First-principles data

Q: What does HSE06 give for a normal Si–Si bond in the vicinity of the Si$_{0.75}$Ge$_{0.25}$(001)/SiO$_2$ interface (Si$_{0.75}$Ge$_{0.25}$ at the in-plane lattice constant of Si) (1.5 angstroms inside the Si$_{0.75}$Ge$_{0.25}$ from interface 1, at a site with 1 O and 3 Si bonds) (remark: one site in one model; shallow levels aren't counted)?
A: The thermodynamically stable charge state for all Fermi levels in the Si$_{0.75}$Ge$_{0.25}$ gap is 0.00 e.

Task: estimate the r2SCAN result for a V_O–2H complex near the interface of the HfO$_2$/SiO$_2$ stack with Si$_{0.75}$Ge$_{0.25}$(001) strained to Si (in a-SiO$_2$, 1.3 Å from Si$_{0.75}$Ge$_{0.25}$/SiO$_2$ interface 1 at the top Si$_{0.75}$Ge$_{0.25}$(001) surface) (remark: one site in one model; shallow levels aren't counted).
Answer: thermodynamically stable charge state for all Fermi levels in the Si$_{0.75}$Ge$_{0.25}$ gap 0.00 e